When La8RuAu2 (space group C2/m, no. 12) is calculated with r2SCAN, the imaginary dielectric function ε_2 (interband only) at 3 eV is 9.9 and the imaginary dielectric function ε_2 (interband only) at 5 eV is 6.5.
We ran r2SCAN on ordered Hf0.5Zr0.5Si (space group Amm2, no. 38) and found that its imaginary dielectric function ε_2 (interband only) at 0.5 eV is 53, its imaginary dielectric function ε_2 (interband only) at 0.75 eV is 47, its imaginary dielectric function ε_2 (interband only) at 1 eV is 38, its imaginary dielectric function ε_2 (interband only) at 1.25 eV is 29, its imaginary dielectric function ε_2 (interband only) at 1.5 eV is 23 and its imaginary dielectric function ε_2 (interband only) at 2 eV is 17.
When RbPtSi (space group Cmce) is calculated with r2SCAN, the imaginary dielectric function ε_2 (interband only) at 3 eV is 4.0 and the imaginary dielectric function ε_2 (interband only) at 5 eV is 2.4.
We ran r2SCAN on Ti2MoAl (space group P4/mmm, no. 123) and found that its imaginary dielectric function ε_2 (interband only) at 0.5 eV is 45, its imaginary dielectric function ε_2 (interband only) at 0.75 eV is 33, its imaginary dielectric function ε_2 (interband only) at 1 eV is 27, its imaginary dielectric function ε_2 (interband only) at 1.25 eV is 26, its imaginary dielectric function ε_2 (interband only) at 1.5 eV is 28 and its imaginary dielectric function ε_2 (interband only) at 2 eV is 29.
We ran r2SCAN on Ba2CaMg3 (space group P4/mmm, no. 123) and found that its imaginary dielectric function ε_2 (interband only) at 0.5 eV is 67, its imaginary dielectric function ε_2 (interband only) at 0.75 eV is 37, its imaginary dielectric function ε_2 (interband only) at 1 eV is 15, its imaginary dielectric function ε_2 (interband only) at 1.25 eV is 9.6, its imaginary dielectric function ε_2 (interband only) at 1.5 eV is 11 and its imaginary dielectric function ε_2 (interband only) at 2 eV is 11.
When La3Au8In3 (space group Immm) is calculated with r2SCAN, the imaginary dielectric function ε_2 (interband only) at 0.5 eV is 101, the imaginary dielectric function ε_2 (interband only) at 0.75 eV is 73, the imaginary dielectric function ε_2 (interband only) at 1 eV is 50, the imaginary dielectric function ε_2 (interband only) at 1.25 eV is 35, the imaginary dielectric function ε_2 (interband only) at 1.5 eV is 25 and the imaginary dielectric function ε_2 (interband only) at 2 eV is 15.
When MgWRh6 (space group P4/mmm) is calculated with r2SCAN, the imaginary dielectric function ε_2 (interband only) at 3 eV is 24 and the imaginary dielectric function ε_2 (interband only) at 5 eV is 5.8.
We ran r2SCAN on MoZn (space group I4/mmm) and found that its imaginary dielectric function ε_2 (interband only) at 3 eV is 18 and its imaginary dielectric function ε_2 (interband only) at 5 eV is 12.
We ran r2SCAN on Ca5ScMg6 (space group Immm, no. 71) and found that its imaginary dielectric function ε_2 (interband only) at 0.5 eV is 47, its imaginary dielectric function ε_2 (interband only) at 0.75 eV is 21, its imaginary dielectric function ε_2 (interband only) at 1 eV is 16, its imaginary dielectric function ε_2 (interband only) at 1.25 eV is 11, its imaginary dielectric function ε_2 (interband only) at 1.5 eV is 12 and its imaginary dielectric function ε_2 (interband only) at 2 eV is 9.5.
When La3IrC4 (space group C2/m, no. 12) is calculated with r2SCAN, the imaginary dielectric function ε_2 (interband only) at 3 eV is 9.8 and the imaginary dielectric function ε_2 (interband only) at 5 eV is 6.1.
When La2RhAl (space group Amm2, no. 38) is calculated with r2SCAN, the imaginary dielectric function ε_2 (interband only) at 3 eV is 10 and the imaginary dielectric function ε_2 (interband only) at 5 eV is 6.7.
When CaLaAuGa (space group F-43m) is calculated with r2SCAN, the imaginary dielectric function ε_2 (interband only) at 3 eV is 4.7 and the imaginary dielectric function ε_2 (interband only) at 5 eV is 5.0.
When Ti8Al4C3O (space group P-3m1) is calculated with r2SCAN, the imaginary dielectric function ε_2 (interband only) at 3 eV is 13 and the imaginary dielectric function ε_2 (interband only) at 5 eV is 13.
We ran r2SCAN on TiVGaC (space group P-6m2, no. 187) and found that its imaginary dielectric function ε_2 (interband only) at 0.5 eV is 50, its imaginary dielectric function ε_2 (interband only) at 0.75 eV is 33, its imaginary dielectric function ε_2 (interband only) at 1 eV is 36, its imaginary dielectric function ε_2 (interband only) at 1.25 eV is 27, its imaginary dielectric function ε_2 (interband only) at 1.5 eV is 24 and its imaginary dielectric function ε_2 (interband only) at 2 eV is 19.
We ran r2SCAN+rVV10 on La4InTe2Se (space group P2/m, no. 10) and found that its imaginary dielectric function ε_2 (interband only) at 0.5 eV is 24, its imaginary dielectric function ε_2 (interband only) at 0.75 eV is 24, its imaginary dielectric function ε_2 (interband only) at 1 eV is 19, its imaginary dielectric function ε_2 (interband only) at 1.25 eV is 14, its imaginary dielectric function ε_2 (interband only) at 1.5 eV is 11 and its imaginary dielectric function ε_2 (interband only) at 2 eV is 7.4.
When CaYGa2Al2 (space group P-3m1, no. 164) is calculated with r2SCAN, the imaginary dielectric function ε_2 (interband only) at 3 eV is 14 and the imaginary dielectric function ε_2 (interband only) at 5 eV is 7.1.
When MgInGaSn (space group F-43m) is calculated with r2SCAN, the imaginary dielectric function ε_2 (interband only) at 3 eV is 5.4 and the imaginary dielectric function ε_2 (interband only) at 5 eV is 0.95.
When Pd8AsP2 (space group C2/m, no. 12) is calculated with r2SCAN, the imaginary dielectric function ε_2 (interband only) at 3 eV is 12 and the imaginary dielectric function ε_2 (interband only) at 5 eV is 7.1.
We ran r2SCAN+rVV10 on Nb2RhSe6 (space group C2/m, no. 12) and found that its imaginary dielectric function ε_2 (interband only) at 0.5 eV is 17, its imaginary dielectric function ε_2 (interband only) at 0.75 eV is 10, its imaginary dielectric function ε_2 (interband only) at 1 eV is 7.3, its imaginary dielectric function ε_2 (interband only) at 1.25 eV is 6.7, its imaginary dielectric function ε_2 (interband only) at 1.5 eV is 7.8 and its imaginary dielectric function ε_2 (interband only) at 2 eV is 11.
We ran r2SCAN on PdZn2Al6 (space group Immm, no. 71) and found that its imaginary dielectric function ε_2 (interband only) at 0.5 eV is 55, its imaginary dielectric function ε_2 (interband only) at 0.75 eV is 34, its imaginary dielectric function ε_2 (interband only) at 1 eV is 15, its imaginary dielectric function ε_2 (interband only) at 1.25 eV is 10, its imaginary dielectric function ε_2 (interband only) at 1.5 eV is 9.5 and its imaginary dielectric function ε_2 (interband only) at 2 eV is 15.
We ran r2SCAN on Sc2ZrAl (space group I-4m2, no. 119) and found that its imaginary dielectric function ε_2 (interband only) at 0.5 eV is 67, its imaginary dielectric function ε_2 (interband only) at 0.75 eV is 43, its imaginary dielectric function ε_2 (interband only) at 1 eV is 30, its imaginary dielectric function ε_2 (interband only) at 1.25 eV is 32, its imaginary dielectric function ε_2 (interband only) at 1.5 eV is 31 and its imaginary dielectric function ε_2 (interband only) at 2 eV is 24.
We ran r2SCAN on Sc6Ir5Ga (space group Immm, no. 71) and found that its imaginary dielectric function ε_2 (interband only) at 3 eV is 7.6 and its imaginary dielectric function ε_2 (interband only) at 5 eV is 17.
We ran r2SCAN on ScCu3Ga2 (space group P63/mmc, no. 194) and found that its imaginary dielectric function ε_2 (interband only) at 3 eV is 11 and its imaginary dielectric function ε_2 (interband only) at 5 eV is 8.7.
When Pd7In3 (space group C2/m) is calculated with r2SCAN, the imaginary dielectric function ε_2 (interband only) at 3 eV is 9.3 and the imaginary dielectric function ε_2 (interband only) at 5 eV is 6.1.
We ran r2SCAN on Ba2RhZn3 (space group Fmmm) and found that its imaginary dielectric function ε_2 (interband only) at 3 eV is 7.8 and its imaginary dielectric function ε_2 (interband only) at 5 eV is 3.2.
When LaScMgZn (space group P4mm, no. 99) is calculated with r2SCAN, the imaginary dielectric function ε_2 (interband only) at 3 eV is 7.7 and the imaginary dielectric function ε_2 (interband only) at 5 eV is 6.8.
When SrCo2Ga2 (space group I4/mmm, no. 139) is calculated with r2SCAN, the imaginary dielectric function ε_2 (interband only) at 0.5 eV is 38, the imaginary dielectric function ε_2 (interband only) at 0.75 eV is 42, the imaginary dielectric function ε_2 (interband only) at 1 eV is 31, the imaginary dielectric function ε_2 (interband only) at 1.25 eV is 37, the imaginary dielectric function ε_2 (interband only) at 1.5 eV is 33 and the imaginary dielectric function ε_2 (interband only) at 2 eV is 17.
We ran r2SCAN+rVV10 on La2AuSb4 (space group P-4m2, no. 115) and found that its imaginary dielectric function ε_2 (interband only) at 3 eV is 13 and its imaginary dielectric function ε_2 (interband only) at 5 eV is 8.2.
We ran r2SCAN+rVV10 on YAlC (space group Cmcm, no. 63) and found that its imaginary dielectric function ε_2 (interband only) at 3 eV is 13 and its imaginary dielectric function ε_2 (interband only) at 5 eV is 7.7.
We ran r2SCAN on Pd5AgP2 (space group Immm, no. 71) and found that its imaginary dielectric function ε_2 (interband only) at 0.5 eV is 69, its imaginary dielectric function ε_2 (interband only) at 0.75 eV is 45, its imaginary dielectric function ε_2 (interband only) at 1 eV is 35, its imaginary dielectric function ε_2 (interband only) at 1.25 eV is 30, its imaginary dielectric function ε_2 (interband only) at 1.5 eV is 21 and its imaginary dielectric function ε_2 (interband only) at 2 eV is 15.
We ran r2SCAN on BaYAu (space group P4/nmm, no. 129) and found that its imaginary dielectric function ε_2 (interband only) at 3 eV is 6.6 and its imaginary dielectric function ε_2 (interband only) at 5 eV is 6.0.
When ordered Zr0.5Ti1.5CSb (space group P3m1, no. 156) is calculated with r2SCAN, the imaginary dielectric function ε_2 (interband only) at 0.5 eV is 46, the imaginary dielectric function ε_2 (interband only) at 0.75 eV is 36, the imaginary dielectric function ε_2 (interband only) at 1 eV is 32, the imaginary dielectric function ε_2 (interband only) at 1.25 eV is 30, the imaginary dielectric function ε_2 (interband only) at 1.5 eV is 23 and the imaginary dielectric function ε_2 (interband only) at 2 eV is 19.